With DFT (LDA), we obtain for Ba2ZrTiO6 [P4mm] (on the lattice of Pb2ZrTiO6) (remark: without LO-TO splitting) a highest Γ-point phonon frequency of 728 1/cm. With rev-vdW-DF2, we obtain for TaMoSe4 [P2/m] (at 0.5 GPa) an atomic volume of 20.8 Å3/atom. Calculations on Ga3Al5As8 [P3m1] (ordering with P3m1 symmetry, 12% of pairs unlike) with HSE06@PBE yield a calculated bandgap energy of 1.63 eV. With optB88-vdW, we obtain for In2Sb2S3Se3 [R3m] (under 1 GPa pressure) a hole effective mass (harmonic mean over directions) of 0.550 m_0. With DFT-r2SCAN, we obtain for W2Ni2CS [Pmn21] a calculated bandgap energy of 0.00 eV. Calculations on BaCaTi2O6 [P4/mmm] (using the BaSrTi2O6 cell parameters) with DFT-PBEsol (remark: without LO-TO splitting) yield a highest Γ-point phonon frequency of 745 1/cm. With GFN1-xTB (tight binding), we obtain for 2H-SiGe a G_H of 37.86 GPa, an E_Hill of 97.34 GPa, an energy per atom referenced to the P-6m2 structure of 9.73 meV per atom, a Voigt-Reuss-Hill Poisson ratio ν_VRH of 0.285 and an estimated Vickers hardness (empirical correlation) of 5.717 GPa. With SCAN, we obtain for L10 TiAl an atomic volume of 16.0 Å3/atom. With rev-vdW-DF2, we obtain for CuBiH4 [Cmmm] (under 8 GPa pressure) a largest Cu–ligand distance in the first coordination shell of 1.768 Å and a relative volume change of -11.02 %. Calculations on BeVMn [Ama2] (+1.5% (001) biaxial strain, out-of-plane dimension fixed) with AM05 yield a DOS within ~0.4 eV of E_F of 0.858 states/eV per atom. Calculations on GeSi3O8 [C2] (+0.8% (001) biaxial strain) with rigid-ion Morse (force field) yield an E_strain of 0.218 meV per atom and a mean biaxial stress (tension positive) of 0.281 GPa. With MACE-MPA-0 (machine-learned potential), we obtain for Nb6CoCu [Pm-3] a bulk modulus K of 176 GPa. Calculations on InScO3 [R3c] with DFT-PBEsol yield a calculated lowest direct band-gap energy E_dir of 2.873 eV. Calculations on InAl2Sb3 [I-4m2] with DFT-PBEsol yield a softest optical mode frequency at q = 0 (negative if unstable) of 44.36 1/cm. With PET-OMat-S (machine-learned potential), we obtain for RuNi2Pb [Fm-3m] an elastic stiffness coefficient c11 of 127.6 GPa, an elastic stiffness coefficient c12 of 166.0 GPa and an elastic stiffness coefficient c44 of 68.77 GPa. Calculations on Sn3Se2Te [Immm] (using the Pb3Se2Te cell parameters) with DFT-PBEsol yield an avg. NN distance r_NN of 3.059 Å and a mean distance d_avg of the 6 nearest atoms from the Sn site of 3.111 Å.